According to r2SCAN, an O atom (bonded to 3 In; 2.67 Å from the defect) at an O vacancy (charge 0; the missing O was bonded to 2 In and 2 Zn; nearest metals In at 1.7 Å, Zn at 1.8 Å, In at 2.4 Å, Ga at 3.0 Å and Zn at 3.5 Å) in non-crystalline InGaZnO4 (remark: such values missed their lab check; a learned potential made the glass; includes a lasting rearrangement of the glass) has an electric quadrupole coupling constant C_Q of the O-17 nucleus of 3.80 MHz and an EFG tensor asymmetry of 0.68.